crystal  case  functional  remark  result
amorphous In2O3  In atom (bonded to 5 O; to 6 O without the defect; 3.93 Å from the defect) at an O vacancy (charge +2; the missing O was bonded to 4 In; nearest metals In at 2.1 Å, In at 2.3 Å, In at 2.6 Å, In at 2.7 Å and In at 3.3 Å)  HSE06 on r2SCAN geometries  such values missed their lab check, which had only other elements; a learned potential made the glass  quadrupole coupling constant C_Q of ¹¹⁵In 254 MHz
a Si dangling bond (backed by two O and one Si) near the interface of SiO2 on Si0.75Ge0.25(110) strained to Si  1.4 Å into the amorphous SiO2 from interface 1, total charge 0, reaction: Si• + NH3 → Si-NH2 + H  HSE06 + transition-state theory with a kT/h prefactor  one path at one site in one model; the bonds that change differ from those named; the released atom ends up bonded, not free; only one step of a longer route, starting from an intermediate; not checked against measurements  log10 of the backward rate constant in s⁻¹, including ZPE correction, at 125 °C 6.4; log10 of the backward rate constant in s⁻¹, including ZPE correction, at 400 °C 9.3
GaN  Ir_{Ga} center, in the q = +2 charge state  r2SCAN meta-GGA  such values missed their lab check, which had only other elements  initial-state chemical shift of the Ga 2p binding energy with respect to the defect-free host, averaged over 7 atoms located 3.2 Å from the center of the defect 0.92 eV; initial-state chemical shift of the Ga 2p binding energy with respect to the defect-free host, averaged over 3 atoms located 3.3 Å from the center of the defect 0.90 eV
reactant complex of the gas-phase abstraction Ir(EtCp)(CO)2 + NH2 → Ir(cyclo[C(CH2CH2)CHCHCHCH])(CO)2 + NH3  calculated as a doublet  PBE0-D3(BJ)//ωB97X-D3(BJ)  not checked against measurements  ΔH_298 with respect to the isolated reactants -16.5 kJ mol⁻¹
W(110)/a-HfO2/W(110) stack with 6.2 extra O atoms per nm²  W atom (bonded to 3 O at 2.06 to 2.26 Å and 5 W at 2.69 to 3.20 Å; bonded to the added O; in the electrode's outer plane) at interstitial O (1.4 Å outside the electrode's outer plane) in a stack  PBEsol ΔSCF on r2SCAN geometries  atoms' shifts narrowly missed their lab check; one small model of the interface; the stack has a lower, rebuilt form  ΔE_B(W 4f) relative to the same atom in the defect-free system 0.35 eV; ΔE_B^initial(W 4f) vs. the same atom without the defect 0.38 eV; final-state term of ΔE_B(W 4f) relative to the same atom in the defect-free model -0.03 eV
amorphous InGaO_x (In/Ga = 1/2)  Ga atom (bonded to 4 O; 3.20 Å from the defect) at an O vacancy holding one H (charge +1; as H on metal; the missing O was bonded to 3 Ga; nearest metals Ga at 1.9 Å, Ga at 2.3 Å, Ga at 2.7 Å, Ga at 2.9 Å and Ga at 2.9 Å)  r2SCAN meta-GGA  not checked against measurements; a learned potential made the glass; without the cell's charged background, about 0.2 eV higher per unit of positive charge; with the core hole its sign may differ  Ga 1s binding energy shift in the initial-state approximation, relative to the Ga mean in the pristine film -0.31 eV; initial-state Ga 1s core-level shift (CLS) from the same atom's binding energy in the pristine structure -0.12 eV
AlN  Be_{Al}-H_{i} associate, 0 charge state, C_3v configuration  PBEsol at r2SCAN's lattice  -  H–N bond length at the defect 1.028 Å; H···A distance (A = nearest acceptor faced by the defect H, here N) 2.424 Å; ⟨d(Be–N)⟩ over 3 N neighbors of the defect Be 1.715 Å
bare Ru(0001)  band of the antisymmetric C-H stretch of CH3 bonded to C (2 modes per cell) at the reacting site before the step Et* → CH2=CH2* + H* (earlier: Et is adsorbed alone), 1.0 nm² cell  rev-vdW-DF2  not checked against measurements  IR intensity per cell from the dynamic dipole normal to the surface 3.7 km/mol